Calculated properties

We ran DFT-r2SCAN on Ca2Cu(Te2O4F2)(TeO3)2 (P-1) and found that its ΔE_f is -1.79 eV per atom.
When Cs2InTiI6 (C2/m) is calculated with r2SCAN+U+rVV10, the ΔE_f is -1.19 eV per atom.
We ran r2SCAN+rVV10 on LiInSnCl4 (P2_1/m, No. 11) and found that its ΔE_f is -1.36 eV per atom.
We ran r2SCAN+rVV10 on Li3PaV2Te6 (C2/m) and found that its ΔE_f is -0.94 eV per atom.